Si(100)-(2×1), with one H on each dimer atom, carrying the product of MoOCl4 → MoOCl3* + Cl* (opening one of the surface's Si-Si bonds), reaction MoCl3(μ-O)* + H2 → MoHCl2(μ-O)* + HCl, at a gas pressure of 10 Pa, in a 1.18 nm² simulation cell
functional: transition-state theory on rev-vdW-DF2//r²SCAN+rVV10
remark: not checked against measurements; other bonds change too; the precursor's own reaction is doubtful
Arrhenius activation energy for desorption of the gaseous product at 250 °C: 0.24 eV
log10 k in s⁻¹ for the product desorption step at 250 °C: 12.3

HfO2 (amorphous, bare surface), reaction Ru(tmm)(CO)3 → Ru(tmm)(CO)2* + CO (Ru(tmm)(CO)3 = tricarbonyl(trimethylenemethane)ruthenium), at a gas pressure of 10 Pa, in a 1.19 nm² simulation cell
functional: transition-state theory on optB88-vdW//r²SCAN+rVV10
remark: not checked against measurements; one patch of a glass that a learned potential made
Arrhenius activation energy for desorption of the gaseous product at 250 °C: 0.23 eV
log10 k in s⁻¹ for the product desorption step at 250 °C: 12.8

a-Si3N4 slab terminated by NH2 (4.3 nm⁻²) and NH (4.3 nm⁻²), reaction [C2H4S2]H* + Ru(EtCp)2 → [C2H4S2]Ru(EtCp)* + EtCpH (Ru(EtCp)2 = bis(ethylcyclopentadienyl)ruthenium) at a full inhibitor layer of 1,2-ethanedithiol (bound by ethanedithiol + NH2* → C2H5S2* + NH3; 3.4 per nm²), less one molecule per cell,, at a gas pressure of 10 Pa, in a 1.16 nm² simulation cell
functional: transition-state theory on HSE06-D3(BJ)//r²SCAN+rVV10
remark: not checked against measurements; its edge-sharing tetrahedra may be unusually reactive; one patch of a glass that a learned potential made; the reference layer relaxed to a lower form; the slab has a lower form; with estimated vibrations
Arrhenius activation energy for desorption of the gaseous product at 250 °C: 1.86 eV
log10 k in s⁻¹ for the product desorption step at 250 °C: 0.5

Co native oxide surface model: wurtzite CoO(0001), 5.7 OH/nm², all bridging, reaction Ru(tmm)(CO)3 → C7H5O3Ru* + H* (by C-H scission, and then H2O leaves to the gas; Ru(tmm)(CO)3 = tricarbonyl(trimethylenemethane)ruthenium) at a full inhibitor layer of 3-hexyne (bound by hexyne + H* → C6H11*; 2.8 per nm²), at a gas pressure of 10 Pa, in a 1.40 nm² simulation cell
functional: transition-state theory on rev-vdW-DF2//r²SCAN+rVV10
remark: not checked against measurements; this method nearly closes the oxide's gap; with estimated vibrations
Arrhenius activation energy for desorption of the gaseous product at 250 °C: 0.94 eV
log10 k in s⁻¹ for the product desorption step at 250 °C: 7.7

a-Al2O3 with an OH site density of 7.2 sites/nm², reaction C4H7O2* + H2 → nPrCOOH + H* at a full inhibitor layer of butanoic acid (bound by nPrCOOH + OH* → C4H7O2* + H2O; 4.5 per nm²), at a gas pressure of 10 Pa, in a 1.11 nm² simulation cell
functional: transition-state theory on optB88-vdW//r²SCAN+rVV10
remark: r2SCAN+rVV10 missed its lab check on layers' densities and losses; one patch of a glass that a learned potential made; the reference surface relaxed to a lower form; the slab has a lower form
Arrhenius activation energy for desorption of the gaseous product at 250 °C: 0.94 eV
log10 k in s⁻¹ for the product desorption step at 250 °C: 8.2

Si0.5Ge0.5(100) with Si–Ge dimers each carrying OH on the Si and H on the Ge, the OH alternating sides along the row, reaction O-H* + Hf(NMe2)4 → O-Hf(NMe2)3* + HNMe2 (Hf(NMe2)4 = tetrakis(dimethylamido)hafnium), at a gas pressure of 10 Pa, in a 1.22 nm² simulation cell
functional: transition-state theory on ωB97M-V//r²SCAN+rVV10
remark: not checked against measurements; an upper limit; one random arrangement of the alloy
Arrhenius activation energy for desorption of the gaseous product at 250 °C: 0.78 eV
log10 k in s⁻¹ for the product desorption step at 250 °C: 11.2

bare C54-phase TiSi2(001), reaction C2H5O* → C2H4 + OH* at a full inhibitor layer of ethanol (bound by EtOH → C2H5O* + H*; 5.1 per nm²), supercell area of 1.57 nm²
functional: transition-state theory on r²SCAN+rVV10
remark: this method missed its lab check on layers' densities and losses; the slab has a lower form
Arrhenius activation energy for desorption of the gaseous product at 250 °C: 0.31 eV
log10 of the pre-exponential of the product desorption step in s⁻¹ at 250 °C: 15.1
log10 k in s⁻¹ for the product desorption step at 250 °C: 12.1

bare Ru(0001) slab, reaction [C3H4F3S]* + Ru(tmm)(CO)3 → [C3H4F3S]Ru(tmm)(CO)2* + CO (Ru(tmm)(CO)3 = tricarbonyl(trimethylenemethane)ruthenium) at a full inhibitor layer of CF3C2H4SH (bound by CF3C2H4SH → C3H4SF3* + ½ H2; 5.7 per nm²), less one molecule per cell,, at a gas pressure of 10 Pa, in a 1.57 nm² simulation cell
functional: transition-state theory on optB88-vdW//r²SCAN+rVV10
remark: not checked against measurements; other bonds change too; the reference layer relaxed to a lower form; the separated products may be too high; with estimated vibrations
Arrhenius activation energy for desorption of the gaseous product at 250 °C: 1.45 eV
log10 k in s⁻¹ for the product desorption step at 250 °C: 0.7

amorphous WO3, OH coverage 4.1 nm⁻² (native WOx model), reaction C4H10O3P* + H2 → BuPO3H2 + H* at a full inhibitor layer of butylphosphonic acid (bound by BuPO3H2 + OH* → PC4H10O3* + H2O; 1.4 per nm²), at a gas pressure of 10 Pa, in a 1.46 nm² simulation cell
functional: transition-state theory on ωB97M-V//r²SCAN+rVV10
remark: r2SCAN+rVV10 missed its lab check on layers' densities and losses; one patch of a glass that a learned potential made; other bonds change too
Arrhenius activation energy for desorption of the gaseous product at 250 °C: 1.10 eV
log10 k in s⁻¹ for the product desorption step at 250 °C: 10.1

bare TiN(100), reaction C2H3O2* + H2 → AcOH + H* at a full inhibitor layer of acetic acid (bound by AcOH → C2H3O2* + ½ H2; 5.6 per nm²), 1.78 nm² cell, gas at 10 Pa
functional: transition-state theory on r²SCAN+rVV10
remark: this method missed its lab check on layers' densities and losses
Arrhenius activation energy for desorption of the gaseous product at 250 °C: 1.83 eV
log10 of the pre-exponential of the product desorption step in s⁻¹ at 250 °C: 17.9
log10 k in s⁻¹ for the product desorption step at 250 °C: 0.4

bare Cu(111) slab, reaction C6H5S* + H2 → PhSH + H* at a full inhibitor layer of benzenethiol (bound by PhSH → C6H5S* + ½ H2; 5.4 per nm²), at a gas pressure of 10 Pa, in a 1.48 nm² simulation cell
functional: transition-state theory on r²SCAN+rVV10
remark: this method missed its lab check on layers' densities and losses; may be too slow, as its settled product isn't used
Arrhenius activation energy for desorption of the gaseous product at 250 °C: 0.79 eV
log10 of the pre-exponential of the product desorption step in s⁻¹ at 250 °C: 17.5
log10 k in s⁻¹ for the product desorption step at 250 °C: 9.9

bare Pt(111) slab, reaction C4H10O3P* → C4H9O3P + H* at a full inhibitor layer of butylphosphonic acid (bound by BuPO3H2 → PC4H10O3* + ½ H2; 4.8 per nm²), supercell area of 1.67 nm²
functional: transition-state theory on r²SCAN+rVV10
remark: this method missed its lab check on layers' densities and losses; other bonds change too; the reference surface relaxed to a lower form
Arrhenius activation energy for desorption of the gaseous product at 250 °C: 2.60 eV
log10 of the pre-exponential of the product desorption step in s⁻¹ at 250 °C: 21.3
log10 k in s⁻¹ for the product desorption step at 250 °C: -3.7